Simulation summary

Calculations on the (11-20) facet of wurtzite GaP (5.7 Å slab) with GGA-PBEsol yield an avg. NN distance r<sub>NN</sub> of 2.327 Å, a z<sub>max</sub> − z<sub>min</sub> of the slab's atomic positions of 4.215 Å and a closest atom–atom distance of 2.300 Å. Calculations on the (11-20) facet of FeCoPt [P3m1, No. 156] (4.0 Å slab) with GGA-PBEsol yield an avg. NN distance r<sub>NN</sub> of 2.396 Å, a z<sub>max</sub> − z<sub>min</sub> of the slab's atomic positions of 2.689 Å and a closest atom–atom distance of 2.199 Å.